Computed values

## hexagonal CaBaNH [P6_3mc]
HSE06+BSE results
binding energy of the lowest direct exciton: 0.445 eV
energy of the lowest bright exciton: 2.373 eV
onset of strong absorption (10 per μm): 2.282 eV